Calculated properties

## (0001) hexagonal CsTi18Mo3C18O6 surface in #189
DFT-r2SCAN results
E_surf: 0.30 J/m2

## orthorhombic CdTi2O5 in #63
DFT-r2SCAN results
cell volume per atom: 12.4 Å3/atom

## triclinic La4Ac2CuW2O13Cl5 in #2
r²SCAN+rVV10 results
shear modulus: 52 GPa
Young's modulus: 134 GPa

## Ti5C4Bi in P63/mmc
DFT-r2SCAN results
cell volume per atom: 12.3 Å3/atom

## ZrBr2 in P-1, (03-1) surface
r²SCAN+rVV10 results
remark: perhaps lowered by a distortion
E_surf: 0.23 J/m2

## rhombohedral Ni2FeSbO6 in #146
DFT-HSE06 results
magnetic moment per atom: 0.00 μB per atom

## (30-2) monoclinic Zr3Ta8C7 surface in #12
DFT-r2SCAN results
E_surf: 2.08 J/m2

## (100) monoclinic Be2GaSi2N5 surface in #4
DFT-r2SCAN results
E_surf: 2.10 J/m2

## Ba5V3O12Cl apatite, neutral O vacancy (Vac_O)
r²SCAN+U results
M_tot(with vacancy) − M_tot(pristine): 0.00 μB

## Mg18GeSe6S13 in P1, P on S's site
the study of a defect (r²SCAN+rVV10, against HSE06's band edges, with one trapped carrier's self-interaction removed) results
formation energy of the defect with the Fermi level at mid-gap, under growth conditions that favour it: 0.88 eV

## Sr2SnSe5 in P21212
r²SCAN+rVV10 results
heat of formation: -1.39 eV/atom

## monoclinic SnF2·H2O in #8
r²SCAN+rVV10 results
ρ: 3.73 g/cc
energy above the lowest-energy combination of other phases: 14 meV atom⁻¹
cohesion energy: 3.87 eV/atom

## (110) orthorhombic TaB surface in #62
DFT-r2SCAN results
WF: 3.86 eV
lab value: TaB (Cmcm): work function = 2.9 eV

## hexagonal TaN in #187
DFT-r2SCAN results
ρ: 14.29 g/cc
cohesion energy: 7.64 eV/atom
D(EF): 0.174 per eV per atom
lab value: TaN (hexagonal, P-62m): density = 14.36 g/cm³ (theoretical density), cohesive energy = 7.8 eV per atom (atomization enthalpy at 298 K, thermochemical cycle)

## Zn2SbI in I-42d
DFT-HSE06 results
calculated direct gap Eg^dir: 2.13 eV
bandgap calculated with spin–orbit coupling (SOC): 1.86 eV

## monoclinic Zr2O3(OH)2 in #14
DD-r²SCANH with spin-orbit coupling results
DD-r2SCANH minimum direct gap minus fundamental gap: 0.00 eV

## rhombohedral CaHgO2 in #166
DFT-r2SCAN results
shear modulus: 17 GPa
Young's modulus: 47 GPa

## PbHfS3 in Pnma, (001) surface
DFT-r2SCAN results
E_surf: 0.60 J/m2

## RaTiO3 in Pm-3m, (211) surface
r²SCAN+rVV10 results
E_surf: 0.86 J/m2

## Zn2PCl in I-42d
G₀W₀@r²SCAN results
calculated Eg (G0W0): 3.31 eV

## hexagonal BeWO4N2 in #186
r²SCAN+rVV10 results
magnetic moment per atom: 0.00 μB per atom

## (100) rock-salt YN surface
DFT-r2SCAN results
ionization potential (IP): 3.33 eV

## monoclinic Sn6Nb5Se16 in #5
r²SCAN+rVV10 results
ρ: 6.21 g/cc
energy above the lowest-energy combination of other phases: 9 meV atom⁻¹
cohesion energy: 4.39 eV/atom
D(EF): 0.40 per eV per atom

## (171) monoclinic CsNaBa2Hg2Se2S2F2 surface in #12
r²SCAN+rVV10 results
E_surf: 0.38 J/m2

## Ba2IrCu in R3m, (0001) surface
DFT-r2SCAN results
r²SCAN adsorption energy of H: -0.48 eV
energy of adsorption of CO (r²SCAN meta-GGA): -0.58 eV
difference in adsorption energy (H minus CO) at the r2SCAN level: 0.10 eV

## (100) monoclinic Ti7WCu8P12 surface in #6
DFT-r2SCAN results
E_surf: 1.02 J/m2

## orthorhombic Au2Ge5 in #51
DFT-r2SCAN results
magnetic moment per atom: 0.00 μB per atom

## delafossite YCuO2 in #166
r²SCAN+U results
cell volume per atom: 15.3 Å3/atom

## Ca5Ir2ICl in I4/mcm
DFT-PBEsol results
shear modulus: 11 GPa
Young's modulus: 30 GPa

## cubic BaO in #216
DFT-HSE06 results
calculated direct gap Eg^dir: 4.94 eV
lab value: BaO (NaCl type, Fm-3m): smallest direct gap = 3.98 eV (single crystal, 2 K, direct gap at X point)

## CaYHf8C3N7 in R3m
DFT-r2SCAN results
heat of formation: -1.72 eV/atom

## LiCoH3 in Pm-3m
DFT-r2SCAN results
largest atom-resolved magnetic moment: 0.89 μB
saturation magnetisation μ_0M_s: 0.35 T
unsigned degree of spin polarisation at EF: 100 %
lowest energy among non-FM spin configurations, referenced to FM: 24 meV per magnetic atom